HSE06 predicts that a vanadium dopant on a titanium site in antiferrodistortive strontium titanate (charge 0, spin 1/2, about C1 symmetry, nucleus: V with 6 O at 1.75 to 2.02 Å, part of the defect and with the most spin) (remark: not checked against measurements; some of the distortion may be the host's own) has a vanadium-51 quadrupolar coupling C_Q of -5.47 MHz and an EFG asymmetry parameter η of 0.02. r²SCAN on HSE06 geometries predicts that a vanadium dopant on a magnesium site in magnesium oxide (MgO) (Fm3̄m) (charge +1, spin 1, about D4h symmetry, nucleus: V with 6 O at 2.02 to 2.08 Å, part of the defect and with the most spin) (remark: not checked against measurements) has a vanadium-51 quadrupolar coupling C_Q of 7.96 MHz. DD-PBE0 on HSE06 geometries predicts that a vanadium dopant on a silicon site in 3C-silicon carbide (F4̄3m) (3C polytype, charge -1, spin 1, about Td symmetry, nucleus: V with 4 C at 2.02 Å, part of the defect and with the most spin) (remark: not checked against measurements) has a vanadium-51 quadrupolar coupling C_Q of 0.00 MHz. DD-PBE0 on HSE06 geometries predicts that vanadium (V, which isn't a vacancy) on Al's site in α-Al2O3 (R-3c) (charge 0, spin 1, about C3 symmetry, nucleus: V with 6 O at 1.94 to 2.03 Å, part of the defect and with the most spin) (remark: not checked against measurements) has a vanadium-51 quadrupolar coupling C_Q of -9.14 MHz.